Relaxed structures from a DFT study of randomly placed interstitial O atoms in Ni3Al (Pm-3m); 12.0 per 100 lattice sites, begun with parallel moments

They can include metastable forms, forms that only their symmetry keeps from distorting, and reference structures, such as a clean host or a free molecule. Many lattices were held, and may come from another functional. Learned potentials proposed many of the starting structures, and made any amorphous part.

A periodic cell (52 Al, 156 Ni and 25 O atoms, net moment 18.8 μB), relaxed in PBEsol with the lattice free:
233
Lattice="-0.0074 -10.871 -7.2616 -0.003 -7.2265 10.8608 -14.5068 -0.0087 -0.0018" pbc="T T T"
O -5.431 -10.889 -7.224
Ni -9.127 -10.966 -5.567
Ni -7.277 -9.099 -5.644
Ni -10.978 -9.127 -5.487
Ni -12.777 -10.934 -5.437
Ni -1.802 -10.919 -5.426
Ni -3.57 -9.131 -5.448
Ni -0.055 -9.135 -5.443
Ni -5.371 -10.968 -5.301
Al -11.049 -10.974 -3.759
Al -7.175 -10.976 -3.763
Ni -9.304 -9.086 -3.771
Ni -12.783 -9.244 -3.67
Al -7.191 -7.16 -3.729
Ni -9.094 -12.918 -3.635
Ni -12.782 -12.724 -3.61
Ni -5.366 -12.733 -3.625
Ni -1.795 -12.715 -3.635
Al -3.509 -10.964 -3.634
O -9.091 -10.939 -3.582
Al -0.08 -10.916 -3.618
Ni -5.199 -9.265 -3.597
Ni -1.829 -9.135 -3.592
O -7.257 -9.048 -3.628
O -12.914 -7.273 -3.597
O -5.304 -7.332 -3.645
Al -3.434 -7.276 -3.583
Al -0.263 -7.283 -3.564
Al -10.968 -7.171 -3.641
O -9.063 -7.249 -3.637
Ni -1.831 -5.444 -3.567
Ni -11.014 -8.892 -1.964
Ni -7.189 -5.609 -1.977
Ni -12.677 -3.543 -1.977
Ni -3.559 -12.756 -1.864
O -10.887 -10.887 -1.853
O -7.188 -10.928 -1.861
Ni -9.286 -3.526 -1.862
Ni -10.967 -12.889 -1.792
Ni -7.188 -12.916 -1.823
Ni -0.061 -12.734 -1.836
Ni -12.898 -10.954 -1.832
Ni -5.212 -10.984 -1.826
Ni -1.84 -10.917 -1.813
Ni -3.545 -9.099 -1.771
Ni -0.088 -9.094 -1.792
Ni -3.536 -5.546 -1.768
Ni -10.933 -5.39 -1.832
Ni -0.037 -5.408 -1.805
O -7.316 -3.618 -1.817
Ni -5.453 -3.618 -1.796
O -3.605 -3.597 -1.787
Ni -1.669 -3.566 -1.814
Ni -1.824 -7.279 -1.746
Ni -12.772 -7.185 -1.656
Ni -9.07 -7.186 -1.663
Ni -6.998 -8.932 -1.642
Ni -5.294 -7.215 -1.641
Ni -9.037 -11.066 -1.533
Al -0.083 -10.928 -0.156
Al -3.563 -14.49 -0.062
Al -0.047 -14.523 -0.072
Ni -1.836 -12.743 -0.081
Al -3.639 -10.935 -0.068
Ni -8.853 -9.046 -0.067
Al -10.922 -7.152 -0.123
O -12.745 -3.566 -0.054
Al -10.933 -14.54 -0.007
Al -7.213 -14.418 0.014
Ni -9.077 -12.868 0.023
Ni -5.361 -12.777 -0.04
Ni -12.769 -12.738 -0.035
Al -10.973 -11.04 0.013
Ni -12.89 -9.069 -0.045
O -10.85 -9.112 0.019
Ni -5.308 -9.053 0.035
Ni -1.833 -9.053 -0.014
Al -7.105 -7.263 0.023
Al -0.076 -7.209 -0.03
Ni -12.772 -5.485 0.005
Ni -9.232 -5.37 -0.003
Ni -1.777 -5.418 0.012
O -7.254 -5.34 -0.002
Al -0.157 -3.575 0.024
Al -10.817 -3.543 -0.018
Ni -9.144 -1.791 -0.04
Ni -1.777 -1.785 0.005
Ni -12.731 -1.63 -0.025
Al -7.393 -0.068 0.008
Al -3.474 -0.035 0.026
Al -0.051 -0.024 -0.009
Al -7.022 -10.918 0.068
Al -3.545 -7.213 0.061
Ni -5.25 -5.394 0.092
Al -7.296 -3.462 0.123
Ni -5.397 -1.959 0.069
Al -3.529 -3.6 0.165
Ni -8.847 -10.979 1.53
Ni -12.765 -14.58 1.616
Ni -1.824 -14.548 1.625
Ni -2.041 -11.003 1.617
Ni -8.863 -7.258 1.616
Ni -7.181 -12.745 1.75
O -0.111 -10.801 1.744
Ni -7.148 -9.05 1.748
Ni -3.603 -9.032 1.683
Ni -10.945 -16.34 1.77
Ni -3.598 -16.306 1.774
Ni -0.024 -16.32 1.76
Ni -9.079 -14.567 1.803
Ni -5.413 -14.499 1.775
Ni -10.9 -12.883 1.763
Ni -0.03 -12.84 1.781
Ni -3.681 -12.739 1.752
Ni -12.762 -10.895 1.766
Ni -5.358 -10.894 1.774
Ni -14.503 -8.847 1.813
O -10.884 -7.155 1.784
Ni -5.369 -7.219 1.815
Ni -1.774 -7.16 1.803
Ni -12.872 -7.14 1.812
Ni -3.547 -5.414 1.828
Ni -0.043 -5.374 1.82
Ni -10.972 -5.191 1.808
Ni -9.106 -3.569 1.773
Ni -5.366 -3.619 1.844
Ni -1.771 -3.604 1.846
Ni -10.937 -1.844 1.811
Ni -7.25 -1.836 1.835
Ni -3.562 -1.84 1.841
Ni -0.028 -1.794 1.836
Ni -7.302 -16.315 1.944
O -10.898 -10.854 1.914
Ni -7.172 -5.383 1.949
Ni -12.784 -3.557 1.919
Ni -11.028 -8.993 2.047
Ni -9.045 -12.811 3.537
O -8.999 -10.853 3.527
Al -7.081 -10.9 3.548
Ni -12.756 -16.507 3.574
Ni -1.807 -16.456 3.595
Ni -9.129 -16.349 3.587
Ni -5.409 -16.18 3.593
Al -0.02 -14.558 3.592
O -12.599 -14.533 3.574
Al -10.743 -14.548 3.572
Al -7.243 -14.466 3.555
Al -3.787 -14.472 3.579
O -1.936 -14.497 3.577
Ni -5.449 -12.689 3.568
Ni -1.836 -12.661 3.597
Ni -12.747 -12.571 3.637
Al -3.745 -10.988 3.623
Al -14.391 -10.82 3.645
O -1.784 -10.785 3.631
O -3.599 -9.064 3.634
Ni -9.004 -8.994 3.625
Ni -5.543 -9.048 3.578
Al -7.13 -7.205 3.58
O -9.115 -7.13 3.572
Al -3.581 -7.089 3.602
Ni -5.377 -5.395 3.593
Ni -1.781 -5.408 3.625
Ni -12.738 -5.346 3.64
Ni -9.083 -5.16 3.598
Al -10.981 -3.596 3.643
Al -7.165 -3.581 3.574
Al -3.56 -3.639 3.598
Al -0.041 -3.619 3.648
Ni -12.759 -8.97 3.712
Ni -1.659 -8.769 3.661
Al -14.461 -7.106 3.661
Al -11.047 -7.117 3.748
Al -10.955 -10.863 3.795
Ni -9.087 -14.478 5.246
Ni -5.441 -14.448 5.272
Ni -5.396 -7.198 5.258
Ni -7.221 -5.362 5.253
Ni -12.741 -14.564 5.418
Ni -0.055 -12.817 5.421
Ni -10.888 -12.68 5.414
Ni -7.253 -12.665 5.371
Ni -3.659 -12.681 5.431
Ni -5.467 -10.85 5.4
Ni -10.872 -8.975 5.421
Ni -7.26 -9.019 5.395
Ni -10.923 -5.36 5.44
Ni -3.558 -5.399 5.388
Ni -0.008 -5.397 5.445
Ni -5.337 -3.625 5.372
Ni -1.797 -3.64 5.403
Ni -1.843 -14.557 5.538
Ni -12.583 -10.793 5.46
Ni -9.083 -10.816 5.518
O -0.047 -10.82 5.521
Ni -14.479 -8.835 5.481
Ni -12.71 -7.152 5.464
Ni -9.105 -7.157 5.525
Ni -1.78 -7.142 5.452
Ni -12.759 -3.651 5.453
Ni -9.083 -3.659 5.465
Ni -1.985 -10.895 5.633
Ni -3.626 -8.983 5.577
Al -7.278 -10.834 7.092
Ni -5.44 -12.55 7.157
Ni -12.722 -12.532 7.23
Ni -9.102 -12.506 7.221
Al -3.698 -10.863 7.155
Al -10.907 -10.801 7.194
Ni -5.479 -9.159 7.207
Ni -12.684 -8.959 7.202
Ni -9.144 -8.995 7.234
Al -7.406 -7.34 7.21
Al -10.921 -7.199 7.223
O -5.482 -7.218 7.212
Al -3.495 -7.172 7.217
Ni -12.727 -5.438 7.209
O -7.262 -5.438 7.224
Ni -1.803 -5.412 7.204
Ni -5.259 -5.253 7.168
Ni -1.802 -8.972 7.264
Al -0.014 -7.175 7.256
Ni -9.223 -5.408 7.284
Al -0.013 -10.804 7.383
Ni -14.492 -8.972 9.01
Ni -10.943 -8.957 9.012
Ni -7.341 -8.901 9.044
Ni -3.561 -8.884 9.042
Ni -12.721 -7.22 8.992
Ni -9.133 -7.206 9.049
Ni -1.795 -7.206 9.023
Ni -5.429 -7.223 9.057
Al -10.905 -7.239 10.85

A periodic cell (52 Al, 156 Ni and 25 O atoms, net moment 18.8 μB), relaxed in PBEsol with the lattice free:
233
Lattice="-10.9367 -7.2367 -3.6114 -7.2851 3.5882 10.8769 -3.612 10.8175 -7.2487" pbc="T T T"
Ni -12.853 3.54 -8.994
Ni -10.857 5.561 -9.047
Ni -9.04 5.576 -7.267
Al -7.214 7.254 -7.251
Ni -12.765 1.747 -7.175
O -9.148 3.573 -7.215
Ni -12.72 5.388 -7.2
Al -10.921 7.213 -7.247
Ni -5.39 8.97 -7.239
Al -14.531 3.518 -7.133
Al -11.065 3.594 -7.111
Ni -9.069 7.284 -5.593
Ni -10.967 -1.868 -5.503
Ni -9.23 -0.178 -5.535
Ni -12.753 -0.04 -5.472
Ni -10.927 1.742 -5.458
Ni -10.91 5.479 -5.466
Ni -7.254 5.551 -5.451
Ni -12.747 7.204 -5.493
Ni -14.53 1.765 -5.414
Ni -7.287 1.956 -5.413
Ni -16.358 3.51 -5.414
Ni -12.688 3.582 -5.376
Ni -9.091 3.733 -5.386
Ni -14.549 5.341 -5.436
Ni -5.393 7.248 -5.434
Ni -7.201 8.949 -5.443
Ni -3.629 9.002 -5.405
Ni -5.424 10.737 -5.404
Al -10.935 -3.499 -3.76
Al -10.975 -0.112 -3.781
Al -14.517 -0.034 -3.763
Ni -9.149 1.517 -3.794
Al -14.537 3.564 -3.78
Al -11.063 7.282 -3.772
Ni -12.761 -1.86 -3.694
Ni -9.094 -1.868 -3.718
Ni -12.712 1.72 -3.685
Ni -5.448 1.806 -3.706
Al -10.907 3.55 -3.692
Al -7.225 3.699 -3.697
Ni -16.372 5.199 -3.66
Ni -12.717 5.444 -3.694
Al -14.409 7.15 -3.669
Ni -9.043 8.68 -3.652
O -10.884 -5.41 -3.622
Al -7.252 -0.176 -3.608
Ni -16.331 1.759 -3.584
Al -3.63 3.715 -3.565
O -9.078 4.118 -3.565
Ni -1.819 5.426 -3.635
Ni -5.421 5.49 -3.634
Ni -9.066 5.996 -3.624
O -16.297 7.146 -3.571
Al -3.623 7.239 -3.598
Al -7.07 7.292 -3.638
Ni -12.785 8.957 -3.609
Ni -5.374 9.013 -3.622
Al -7.14 10.706 -3.609
Ni -7.22 1.588 -2.069
Ni -10.814 -1.688 -2.006
Ni -3.634 1.943 -2.025
Ni -12.659 3.63 -2.047
Ni -12.708 -0.194 -1.858
Ni -9.058 -0.066 -1.931
Ni -5.549 -0.14 -1.883
Ni -11.03 1.422 -1.894
Ni -9.214 2.857 -1.891
Ni -1.813 3.628 -1.878
O -7.313 3.743 -1.856
Ni -5.341 3.686 -1.853
Ni -18.126 5.374 -1.889
Ni -12.912 -3.676 -1.798
O -10.954 -3.677 -1.804
Ni -8.987 -3.602 -1.827
Ni -14.608 -2.016 -1.793
Ni -7.281 -1.868 -1.836
O -14.615 -0.102 -1.802
O -3.605 -0.017 -1.821
Ni -14.578 1.746 -1.801
O -14.516 3.604 -1.826
O -10.854 4.107 -1.784
Ni -3.598 5.444 -1.843
Ni -14.556 5.557 -1.789
Ni -7.137 5.697 -1.789
Ni -10.896 6.004 -1.759
Ni -12.889 7.28 -1.778
Ni -5.359 7.272 -1.785
Ni -10.93 8.656 -1.771
Ni -14.606 9.036 -1.776
Ni -7.111 8.957 -1.78
O -10.844 10.651 -1.769
Ni -7.215 12.54 -1.798
Ni -16.494 3.523 -1.73
Ni -11.005 -5.625 -1.612
Ni -16.342 7.264 -1.632
Ni -8.912 7.341 -1.646
Ni -8.852 10.595 -1.645
Ni -5.459 -1.834 -0.07
Al -3.639 3.733 -0.076
O -9.038 3.87 -0.067
Al -18.16 7.3 -0.071
O -10.983 -1.911 -0.034
Ni -8.997 -1.796 -0.032
Al -7.263 -0.144 -0.04
Ni -9.336 1.415 -0.001
Ni -12.797 1.633 0.029
O -3.647 1.722 -0.001
O -7.34 1.835 -0.04
Ni -5.487 1.771 -0.046
Ni -1.8 1.808 -0.033
Al -10.859 3.562 0.037
O -12.742 3.664 -0.034
Al -7.205 3.765 -0.009
Ni -5.437 5.448 0.012
Al -14.522 7.28 0.038
Ni -12.75 8.998 0.046
Ni -16.358 9.075 0.008
Ni -8.87 12.415 0.036
Ni -12.801 -5.514 0.07
Al -10.966 -3.791 0.124
Al -14.588 -3.695 0.054
Ni -12.957 -1.858 0.085
Al -3.592 -0.215 0.103
Al -11.091 -0.046 0.063
Ni -16.382 1.769 0.072
Al -18.192 3.449 0.09
Ni -20.124 5.323 0.064
O -18.151 5.38 0.053
Ni -16.186 5.382 0.077
Ni -12.737 5.637 0.127
Al -7.173 7.283 0.083
Ni -9.028 8.972 0.14
Al -10.882 10.605 0.131
Al -7.173 10.682 0.061
Al -14.617 -0.037 0.172
Al -14.653 3.555 0.188
Ni -9.105 5.761 0.17
Al -10.94 7.334 0.246
Ni -12.801 -3.694 1.729
Ni -5.442 -0.155 1.7
Ni -10.996 1.756 1.712
Ni -16.185 7.356 1.694
Ni -14.624 -1.859 1.843
Ni -7.29 -1.846 1.756
Ni -16.408 -0.028 1.824
Ni -5.344 3.585 1.815
O -18.174 7.181 1.845
Ni -14.496 9.081 1.838
Ni -12.713 10.778 1.833
Ni -10.98 -1.855 1.934
Ni -9.141 -0.151 1.851
Ni -12.806 -0.054 1.853
Ni -14.588 1.745 1.854
Ni -18.201 1.762 1.862
Ni -16.404 3.514 1.881
Ni -20.058 3.551 1.888
Ni -12.72 3.626 1.942
O -7.318 3.556 1.868
Ni -14.519 5.44 1.871
Ni -10.971 5.474 1.886
Ni -7.288 5.572 1.892
Ni -5.588 7.23 1.885
Ni -12.766 7.295 1.895
Ni -7.272 9.009 1.905
Ni -10.904 9.066 1.923
Ni -9.037 10.754 1.876
Ni -10.886 12.541 1.939
Ni -7.302 1.552 1.957
Ni -3.634 1.709 1.97
Ni -9.304 3.685 1.955
Ni -18.311 5.194 2.019
Ni -9.075 7.32 1.951
Al -14.565 3.575 3.478
Al -10.945 7.255 3.51
O -16.526 -3.683 3.631
Ni -16.404 -1.725 3.588
Al -10.942 -0.162 3.644
Al -7.398 -0.192 3.576
Al -14.604 -0.061 3.602
Al -18.226 -0.015 3.618
Ni -16.409 1.691 3.604
Ni -12.896 1.745 3.632
Ni -9.035 1.732 3.604
Al -10.96 3.716 3.646
Ni -5.459 5.415 3.644
Al -14.454 7.27 3.626
Al -14.596 -3.62 3.651
Ni -12.795 -1.712 3.654
O -5.474 -0.145 3.66
O -10.953 1.751 3.664
Ni -5.441 1.853 3.657
Al -18.246 3.486 3.658
Al -7.312 3.684 3.743
Ni -16.38 5.212 3.655
Ni -12.773 5.431 3.663
Ni -9.114 5.465 3.672
Al -7.271 7.253 3.694
Ni -12.736 9.082 3.655
Ni -9.083 9.052 3.694
Al -10.888 10.798 3.659
Al -10.9 14.282 3.657
Ni -18.205 -1.828 5.285
Ni -7.374 1.87 5.263
Ni -5.453 3.636 5.294
Ni -14.562 -1.801 5.43
Ni -16.397 -0.062 5.401
Ni -9.219 -0.133 5.449
Ni -12.779 -0.029 5.441
Ni -14.615 1.606 5.402
O -14.548 3.607 5.378
Ni -9.124 3.62 5.389
Ni -7.282 5.459 5.415
O -10.948 7.206 5.408
Ni -8.99 7.25 5.44
Ni -12.603 3.524 5.458
Ni -10.918 5.294 5.451
Ni -12.888 7.294 5.452
Ni -10.914 9.158 5.454
Ni -16.376 -3.623 5.586
Ni -10.912 1.714 5.597
Al -10.868 3.577 7.143
Al -14.556 -0.006 7.234
Ni -12.745 1.694 7.244
O -7.22 1.688 7.207
Al -7.465 3.649 7.16
Ni -9.081 5.437 7.188
Ni -16.222 -1.815 7.258
Al -10.934 -0.08 7.26
Ni -9.197 1.725 7.271
Ni -10.922 1.609 9.036
Ni -12.74 -0.005 9.062
Ni -8.937 3.55 9.06

A periodic cell (52 Al, 156 Ni and 25 O atoms, net moment 15 μB), relaxed in PBEsol with the lattice free:
233
Lattice="-3.6089 10.8881 -0.0523 -0.0213 0.0628 -14.5105 -14.4114 -3.6212 -0.0058" pbc="T T T"
Ni -9.06 -1.886 -14.466
Ni -12.553 -1.771 -14.49
O -9.043 0.13 -14.497
O -3.637 1.908 -14.506
Al -14.414 7.294 -14.539
Ni -9.078 9.095 -14.55
O -3.631 9.098 -14.536
Ni -10.866 1.955 -12.882
Ni -7.314 2.095 -12.936
Ni -9.072 3.88 -12.934
Ni -3.596 5.548 -12.868
Ni -14.373 2.049 -12.792
Ni -12.62 3.747 -12.784
Ni -14.375 5.497 -12.751
Ni -10.871 5.562 -12.792
Ni -7.291 5.589 -12.8
O -18.017 7.299 -12.825
Ni -12.647 7.29 -12.751
Ni -9.078 7.328 -12.775
Ni -5.475 7.345 -12.781
Ni -7.267 9.087 -12.781
Ni -14.375 -1.751 -12.709
Ni -10.834 -1.831 -12.677
Ni -5.312 -0.04 -12.701
Ni -1.959 -0.011 -12.699
O -14.381 0.088 -12.745
Ni -12.435 0.059 -12.715
O -7.265 0.127 -12.696
Ni -16.15 3.688 -12.744
Ni -1.914 3.712 -12.729
Ni -5.438 3.79 -12.742
Ni -16.06 7.262 -12.729
Ni -10.847 8.991 -12.736
Ni -3.601 1.835 -12.561
Ni -3.568 8.952 -12.585
Ni -9.243 -0.085 -12.545
Al -3.601 -0.067 -10.952
O -7.208 1.943 -10.965
Al -14.37 3.724 -10.96
O -9.122 3.671 -10.972
Ni -12.641 5.539 -10.969
Ni -9.085 5.663 -10.984
Ni -5.605 5.696 -10.999
Al -3.574 7.34 -11.033
Al -7.303 7.38 -10.986
Ni -12.613 -1.782 -10.911
Ni -1.781 1.827 -10.875
Ni -16.014 1.86 -10.921
Ni -12.798 1.86 -10.906
O -10.878 1.925 -10.923
Al -3.439 3.586 -10.878
O -5.346 3.662 -10.878
Al -7.25 3.849 -10.949
Al -10.996 3.854 -10.947
Ni -16.16 5.471 -10.92
O -3.614 5.472 -10.871
Al -18.023 7.296 -10.868
Al -14.394 7.31 -10.939
Al -10.88 7.315 -10.933
Ni -9.067 9.078 -10.947
Ni -5.453 9.076 -10.942
Ni -9.048 -1.817 -10.843
Al -10.886 -0.09 -10.821
Al -7.24 -0.09 -10.789
Al -14.41 -0.003 -10.769
Ni -9.048 1.674 -10.755
Ni -5.251 1.678 -10.756
Ni -14.363 5.481 -9.255
Ni -16.208 7.341 -9.274
Ni -7.314 5.522 -9.236
O -3.63 7.28 -9.187
Ni -14.391 -1.768 -9.096
Ni -10.828 -1.777 -9.096
Ni -5.569 -0.066 -9.054
Ni -12.624 0.048 -9.096
Ni -1.687 0.043 -9.089
Ni -14.383 1.857 -9.088
Ni -16.047 3.609 -9.104
Ni -1.748 3.646 -9.053
Ni -12.64 3.665 -9.107
Ni -10.844 5.515 -9.129
Ni -12.633 7.301 -9.15
Ni -9.093 7.325 -9.134
Ni -5.582 7.311 -9.084
Ni -7.271 8.983 -9.121
Ni -10.883 9.091 -9.108
Ni -3.624 9.214 -9.134
Ni -9.041 -0.027 -9.047
O -3.626 0.035 -9.001
Ni -3.528 1.985 -9.031
Ni -9.027 3.667 -8.959
Ni -10.867 1.819 -8.947
Ni -7.227 1.823 -8.931
Ni -5.454 3.63 -8.886
Ni -3.541 5.287 -8.891
Al -10.869 3.656 -7.416
Al -14.319 7.419 -7.378
Al -10.878 7.35 -7.409
Ni -9.06 -1.748 -7.299
Ni -12.607 -1.629 -7.344
Al -10.815 0.025 -7.303
Al -0.098 0.044 -7.319
Al -14.385 0.103 -7.339
Al -7.265 0.066 -7.279
Ni -16.175 1.826 -7.26
Ni -12.625 1.834 -7.271
Ni -1.771 1.87 -7.303
Al -14.394 3.532 -7.284
Ni -16.372 5.263 -7.32
O -14.427 5.495 -7.288
Ni -12.504 5.485 -7.345
Ni -9.213 5.516 -7.31
O -7.266 5.48 -7.293
Al -3.657 7.237 -7.274
O -16.211 7.284 -7.301
Al -7.27 7.398 -7.302
Ni -9.08 9.098 -7.33
Ni -5.403 9.097 -7.297
Ni -9.048 1.839 -7.249
Ni -5.431 1.833 -7.218
Al -7.242 3.548 -7.229
Al -3.621 3.58 -7.2
Ni -5.317 5.452 -7.207
Al -3.628 0.072 -7.119
Ni -14.423 -1.6 -5.643
Ni -7.303 -1.601 -5.609
Ni -1.783 3.662 -5.612
Ni -7.251 9.123 -5.645
Ni -10.836 -1.685 -5.493
Ni -1.901 0.032 -5.465
Ni -12.592 0.056 -5.488
Ni -9.063 0.066 -5.482
Ni -5.463 0.055 -5.486
Ni -10.835 1.7 -5.487
Ni -14.392 1.807 -5.461
Ni -7.222 1.828 -5.461
Ni -3.644 1.839 -5.459
Ni -12.745 3.592 -5.457
O -10.816 3.632 -5.455
Ni -12.855 7.337 -5.479
Ni -8.912 7.283 -5.474
Ni -5.575 7.279 -5.466
Ni -16.056 3.584 -5.438
Ni -8.893 3.627 -5.446
Ni -5.427 3.616 -5.434
Ni -3.576 5.288 -5.445
Ni -10.874 5.471 -5.443
O -17.889 7.312 -5.425
O -10.888 7.314 -5.421
Ni -3.58 9.082 -5.434
Ni -14.35 5.389 -5.313
Ni -7.208 5.44 -5.325
O -3.616 7.242 -5.329
Ni -15.912 7.26 -5.306
O -14.306 -1.748 -3.671
Al -3.707 0.129 -3.696
Al -7.257 0.158 -3.659
Ni -9.034 1.847 -3.675
Ni -5.459 1.83 -3.683
Al -7.246 3.63 -3.65
Al -3.692 3.634 -3.659
O -1.722 3.594 -3.667
Ni -5.426 5.461 -3.658
Ni -9.066 9.11 -3.682
O -7.198 9.114 -3.669
Ni -5.265 9.113 -3.651
O -7.325 -1.802 -3.624
Ni -9.293 -1.738 -3.626
Al -10.848 0.123 -3.636
Al -14.218 0.151 -3.618
Ni -1.897 1.65 -3.559
Ni -16.177 1.919 -3.598
Ni -12.594 1.859 -3.632
Al -14.374 3.6 -3.595
Ni -16.12 5.429 -3.605
Ni -12.641 5.433 -3.596
Ni -9.036 5.48 -3.637
Al -7.23 7.174 -3.628
Ni -12.343 -1.783 -3.537
Al -10.825 3.674 -3.505
Al -17.932 7.222 -3.513
Al -14.344 7.207 -3.533
Al -10.877 7.154 -3.509
Al -3.591 7.222 -3.459
Ni -3.686 1.799 -1.968
Ni -5.447 3.685 -2.024
Ni -3.53 9.065 -1.961
Ni -5.47 -0.025 -1.859
Ni -9.062 0.068 -1.949
Ni -10.82 1.887 -1.867
Ni -7.274 1.853 -1.887
Ni -9.031 3.701 -1.898
Ni -3.603 5.444 -1.87
Ni -7.243 5.494 -1.891
Ni -9.048 7.275 -1.865
Ni -5.435 7.275 -1.877
Ni -12.538 0.042 -1.813
Ni -1.824 -0.03 -1.793
Ni -14.366 1.853 -1.812
Ni -16.14 3.635 -1.849
Ni -12.612 3.649 -1.837
Ni -14.368 5.425 -1.814
Ni -10.844 5.468 -1.836
Ni -12.645 7.249 -1.806
Ni -16.124 7.251 -1.822
Ni -14.313 -1.784 -1.698
Ni -10.786 -1.81 -1.726
Ni -1.775 3.67 -1.725
Ni -10.881 9.059 -1.736
Ni -7.274 9.062 -1.726
Al -14.373 -3.562 -0.171
Al -14.326 0.069 -0.16
Ni -5.581 1.705 -0.159
Al -7.327 3.754 -0.153
Al -10.916 0.029 -0.052
Al -7.134 -0.04 -0.105
Ni -16.152 1.865 -0.057
Ni -12.568 1.869 -0.076
Ni -9.067 2.026 -0.144
Al -14.357 3.644 -0.062
Al -10.853 3.717 -0.094
O -5.371 3.688 -0.067
Al -3.463 3.764 -0.056
Ni -16.043 5.402 -0.063
Ni -9.046 5.515 -0.119
Ni -5.44 5.64 -0.108
Al -3.548 7.134 -0.096
Al -10.832 7.24 -0.062
Al -7.282 7.252 -0.069
Ni -5.546 9.037 -0.078
Al -3.653 -0.095 -0.019
Ni -1.667 1.811 -0.027
Ni -12.614 5.458 -0.045
